Computed values

the gas-phase dissociative ionization e⁻ + CdO → Cd + O⁺ + 2 e⁻ by r2SCAN-D4//ωB97X-D3(BJ) (remark: not checked against measurements; the neutral has a lower form) => thermochemical threshold energy at 0 K 14.78 eV
van der Waals stack of 7 WS2 sheets in the order AbA, BcB, CaC, AbA, BcB, CaC, AbA, site order: bottom to top, uppercase = anion by rev-vdW-DF2 with spin-orbit coupling (remark: not checked against measurements) => mean electrostatic potential at layer 2's atoms minus layer 1's (from the bottom) -51.8 mV, mean electrostatic potential at layer 3's atoms minus layer 2's (from the bottom) -60.6 mV, mean electrostatic potential at layer 4's atoms minus layer 3's (from the bottom) -60.7 mV, mean electrostatic potential at layer 5's atoms minus layer 4's (from the bottom) -60.7 mV, mean electrostatic potential at layer 6's atoms minus layer 5's (from the bottom) -60.8 mV, mean electrostatic potential at layer 7's atoms minus layer 6's (from the bottom) -68.5 mV
H interstitial in amorphous In-Sn-O (In:Sn = 9:1), 153-atom cell, configuration 5, Fermi energy at the conduction band edge, ½H2 reference by HISS (remark: a learned potential made the glass; not checked against measurements) => formation energy at the most stable site (charge +1) -1.00 eV, formation energy at the most stable site (charge -1, counting only the hydride at -1) 1.16 eV, formation energy at the most stable site (charge -1, as a hydroxyl beside two trapped electrons) 0.71 eV
interstitial hydrogen in amorphous indium gallium zinc oxide (In:Ga:Zn = 1:1:2), 162-atom model no. 8 by HSE06 + transition-state theory with r2SCAN prefactors (remark: a learned potential made the glass; the activation energy is too high, to judge by measurements) => activation energy of the defect's diffusivity (charge +1, 100 to 400 °C) 1.05 eV, log10 of the diffusivity's Arrhenius prefactor in cm²/s (charge +1, 100 to 400 °C) -2.1
amorphous InGaZnO4 with a low mass density of 5.53 g cm⁻³, mean spectrum of 8 random O atoms, defect-free, melt-quenched sample 3, broadened by 1 eV, energy scale aligned to the experimental peak of ZnO by LAK with a full core hole on r2SCAN geometries (remark: such values missed their lab check; a learned potential made the glass) => onset of the O K-edge absorption (where the cross-section reaches 0.25 Mb) 531.95 eV, centroid of the O K-edge absorption (over 528 to 548 eV) 538.48 eV, peak energy of the O K-edge absorption (1st of 2 peaks) 534.6 eV, peak energy of the O K-edge absorption (2nd of 2 peaks) 538.6 eV
amorphous SiO2 surface with an OH density of 4.1 nm⁻², H2 adsorbed on a full inhibitor layer of ethanol (bound by EtOH + OH* → C2H5O* + H2O; 3.4 per nm²), surface cell area 1.45 nm² by rev-vdW-DF2//r2SCAN+rVV10 (remark: r2SCAN+rVV10 missed its lab check on layers' densities and losses; one patch of a glass that a learned potential made; the slab has a lower form) => molecular adsorption energy (negative if bound) -0.12 eV
Ba-doped SrTiO3 perovskite (1 Ba replacing Sr per 4 f.u.), stress-free, space group Pm, pseudocubic axes a ≤ b ≤ c, single domain at 0 K and fixed strain by GGA-PBEsol (remark: the same calculation in r2SCAN+rVV10 missed its lab check; a lower form of the perovskite cell exists; functionals disagree over twofold along one direction; the cell is polar, so this may be a frozen ferroelectric's response; omits the quantum motion that keeps real SrTiO3 non-polar) => lowest principal static permittivity 91.8, middle principal static permittivity 178, highest principal static permittivity 402
gaseous BCl(OEt), name: chloro(ethoxo)boron by binary-encounter-Bethe (BEB) theory on Hartree-Fock orbitals with an ωB97M-V threshold (remark: not checked against measurements) => peak total electron-impact ionization cross section 11.3 Å², electron energy at the peak of the ionization cross section 78 eV
CuCl2(001), reaction Cu(NH3)* + NH3(g) → Cu(NH3)2* at a top Cu atom (originally bonded to 4 Cl), 1.67 nm² supercell by RPBE//r2SCAN+rVV10 (remark: not checked against measurements; a lower magnetic state may exist; a state may be metastable; its electronic state is in doubt) => reaction energy of the ligand's uptake -0.22 eV
freestanding (-101)-oriented monoclinic ZrO2 (P21/c) thin film with a thickness of 8 cation layers, double-sided HF adsorption, 3 per side per 35 Å² cell by r2SCAN+rVV10 (remark: not checked against measurements; rough) => energy of a triplet state above the singlet 4.6 eV
bare Ru(0001) surface, reaction SiH3(NiPr2) → SiH3* + NiPr2* (SiH3(NiPr2) = (diisopropylamino)silane) at a full inhibitor layer of butanethiol (bound by BuSH → C4H9S* + ½ H2; 5.7 per nm²), 1.57 nm² slab cell, gas phase at 10 Pa by transition-state theory on optB88-vdW//r2SCAN+rVV10 (remark: not checked against measurements; from a constrained structure, not a true saddle; the inhibitors move aside, over an unknown barrier; with estimated vibrations) => log10 of the rate constant of the reaction from the adsorbed state in s⁻¹ (250 °C) -42.1
porous organosilicate glass (SiCOH) with two methyl groups to three Si (modelled as Si27C18O45H54), reaction Si-CH3 + HF → Si-F + CH4 of one molecule with one Si-CH3 bond, at one 1.84 Å bond picked for a low transition state, with the attacked Si bonded to O at 1.62, O at 1.62, O at 1.63 and C at 1.84 Å, and the leaving C to H at 1.09, H at 1.10, H at 1.10 and Si at 1.84 Å at angles of 110°, 111° and 111° to the bond by transition-state theory on r2SCAN+rVV10 (remark: not checked against measurements; the glass is a bond-switching model; no tunnelling or back reaction) => log10 of the prefactor in s⁻¹ (including the zero-point term, 25 °C) 13.6, log10 of the rate constant in s⁻¹ (once the molecule is beside the bond, 400 °C) 0.0, log10 of the rate per bond in s⁻¹ (in equilibrium with the gas at 1 bar, 400 °C) -3.7, log10 of the prefactor in s⁻¹ (including the zero-point term, 400 °C) 12.9, log10 of the rate constant in s⁻¹ (once the molecule is beside the bond, 900 °C) 5.2, log10 of the rate per bond in s⁻¹ (in equilibrium with the gas at 1 bar, 900 °C) 0.4
isolated neutral He–As diatomic system, for the lowest state found, signed by the polarity of the arsenic end by scalar-relativistic r2SCAN => dipole moment (0.7 Å apart) -1.73 D, dipole moment (0.8 Å apart) -1.69 D, dipole moment (0.9 Å apart) -1.64 D, dipole moment (1 Å apart) -1.56 D, dipole moment (1.1 Å apart) -1.48 D, dipole moment (1.2 Å apart) -1.38 D
the gas-phase dissociative electron attachment e⁻ + Rh(allyl)(CO)2 → Rh(allyl)(CO)⁻ + CO by r2SCAN-D4//ωB97X-D3(BJ) (remark: not checked against measurements) => thermochemical threshold energy at 0 K 1.14 eV
splitting of chemisorbed CO2 into adsorbed CO and an oxygen adatom on Si-terminated MoSi2(112) with the tetragonal structure by r2SCAN+rVV10//rev-vdW-DF2 (remark: not checked against measurements) => reaction energy (each species adsorbed separately) 0.05 eV
Ta2N [P-31m], W on Ta's site by RPBE on r2SCAN geometries (remark: not checked against measurements) => solution energy (against bulk W and bulk Ta) 1.29 eV
polar orthorhombic (Pca21) ZrO2 with Sc on 6.25% of the cation sites and Nb on 6.25% of the cation sites, stress-free, one quasi-random Zr28Sc2Nb2O64 cell, single domain, axis 1 the long one and 3 along the polarization as counted from fluorite by DFT-LDA (remark: not checked against measurements) => elastic constant C11 395 GPa, elastic constant C22 389 GPa, elastic constant C33 371 GPa, elastic constant C23 131 GPa, elastic constant C13 124 GPa, elastic constant C12 161 GPa
an interstitial O at the 180° domain wall on (010) in polar orthorhombic (Pca21) Hf0.5Zr0.5O2, with the tetragonal pattern reversed and the polar layers in register, which is locally Pbca, cations ordered in planes that alternate along c, charge -2, defect at (0.5, 0, 1) of the non-polar parent's cell, one defect per 53 Å² of wall, wall moving with oxygen crossing the cation plane by r2SCAN+rVV10 (remark: not checked against measurements; the defect partly reverses its neighbours; the defect changes its form as the wall passes; a layer can be half reversed, so the wall's places are only nominal; the extra O can hold its layer partly reversed; a lower path may be missing; uncorrected for its images' field, which can attract the wall) => highest overall climb for the wall to pass the defect (easier direction) 0.967 eV, highest overall climb for the wall to pass the defect (harder direction) 0.981 eV
the reaction SiH2I* → SiHI* + H* on Si-terminated MnP-type RhSi(011) (axes b < a < c) by harmonic transition-state theory on r2SCAN+rVV10//rev-vdW-DF2 (remark: the same calculation in rev-vdW-DF2 missed its lab check on barriers) => log10 of the forward rate constant in s⁻¹ (200 °C) 9.1, log10 of the forward rate constant in s⁻¹ (300 °C) 9.9, log10 of the forward rate constant in s⁻¹ (400 °C) 10.4, log10 of the backward rate constant in s⁻¹ (300 °C, per site at unit coverages) 9.1
the gas-phase dissociative electron attachment e⁻ + Zr(NH2)(NMe2) → Zr(NH2)⁻ + NMe2 by B2GP-PLYP-D3(BJ)//ωB97X-D3(BJ) (remark: not checked against measurements; a ground state's spin is unsure; spin-contaminated) => thermochemical threshold energy at 0 K 3.47 eV
initially bare Si0.5Ge0.5(100), with buckled dimers (p(2×2)), after adsorbing 3.3 Br per nm², 1.23 nm² supercell by r2SCAN+rVV10 (remark: one random arrangement of the alloy) => number of broken back bonds in the cell 0.0
a shorted capacitor of wurtzite Al0.67Sc0.33N (0001) between Al(111) electrodes, 8 cation planes thick, ordered alloy with zigzag chains of the rarer cation, fcc Al strained to fit the film, abrupt single-domain model, with 1/3 H added for each outermost cation at its top interface, at the bottom electrode by PBEsol on r2SCAN+rVV10 geometries (remark: the same calculation in r2SCAN+rVV10 missed its lab check; an electrode reconstructed; includes any change in the interface's bonding) => change in the electron barrier on polarization switching (pointing away from the electrode minus toward it) -0.30 eV
CO neutral loss (CoF(CO)2⁻ → CoF(CO)⁻, gas phase) by ωB97M-V//ωB97X-D3(BJ) (remark: not checked against measurements; unsure, as CCSD(T) disagrees; spin-contaminated) => dissociation energy at 0 K 0.74 eV
c-Si, As–vacancy pair (E center) (As_{Si}–V_{Si}), charge 0, spin 1/2, about Cs symmetry, nucleus: Si with 3 Si at 2.34 Å, with the most spin by r2SCAN on HSE06 geometries => net spin on the atom (in its Voronoi cell) 0.526 electrons
Al(acac)(CH3)2 adsorbed on Mo(321), acac: acetylacetonate by rev-vdW-DF2 (remark: some starts fell apart, so it may be short-lived) => Al-O bond length within the adsorbate 2.01 Å
the reaction Sc(acac)* → Sc* + acac* on Sc/Si-terminated ScSi(010) (axes c < a < b), acac: acetylacetonate by optB88-vdW//rev-vdW-DF2 (remark: this method puts whole depositions too far uphill; the program warned about an electronic state) => reaction energy (each species adsorbed separately) 2.21 eV
Ge [Fd-3m], C substituting for Ge at an extrinsic stacking fault (ESF) on (111), net charge 0 e by r2SCAN (VASP) (remark: not checked against measurements) => segregation energy (on the site nearest the fault plane, negative if bound) 0.003 eV, segregation energy (on the lowest site near the fault, negative if bound) -0.007 eV, change in the fault energy per 1% of sites (estimated for a dilute random solution) -1.0 mJ/m²
InGaZnO4 (space group R3m) doped with 1.4×10²¹ cm⁻³ Ta on 11.1% of the In sites, host crystal with unmixed Ga and Zn layers at its undoped r2SCAN lattice constants, regularly spaced neutral dopants, without spin-orbit effects by LAK on r2SCAN geometries (remark: not checked against measurements; a negative gap means that bands overlap; its carriers are neither clearly free nor bound) => computed gap between the doped cell's filled and empty bands (at the sampled k-points) -0.260 eV
enolic acetylacetone molecule adsorbed on a clean RuAl(110) slab, molecular adsorption, coverage 1.00 nm⁻² by r2SCAN+rVV10 => deformation energy of the surface 0.48 eV, deformation energy of the adsorbate 2.16 eV, interaction energy of the deformed adsorbate and surface -4.51 eV, nonlocal dispersion term of the adsorption energy -0.68 eV
a 6-atom Ta cluster on a free monolayer of MoS2, with one top S in 16 missing, lowest heaped or upright form by r2SCAN+rVV10 => shortest Ta-Ta distance within the cluster 2.44 Å, shortest distance to a surface S atom 2.37 Å, net Bader charge on the cluster 2.59 e, net Hirshfeld spin moment on the cluster 1.5 μB, adhesion energy against the free cluster frozen in this shape (positive if bound) 9.69 eV
AbA CaC AcA-stacked MoSe2/MoSe2/WSe2 heterotrilayer (bottom layer first), sites labeled bottom to top, uppercase for anions and lowercase for cations, strained to the same lattice parameter by optB86b-vdW (remark: not checked against measurements) => valence band maximum relative to the vacuum above -5.169 eV, conduction band minimum relative to the vacuum above -4.105 eV
chlorine incorporated in place of oxygen in an amorphous In-Zn-O network (In-to-Zn ratio of 1 to 1), at an O site originally bonded to Zn at 1.96 Å, In at 2.09 Å, In at 2.14 Å, Zn at 2.22 Å, Fermi level at the conduction band minimum, against ½Cl2 and ½O2 by HISS (remark: a learned potential made the glass; not checked against measurements; one site in one model; includes a lasting rearrangement of the glass) => formation energy (charge -1) 3.12 eV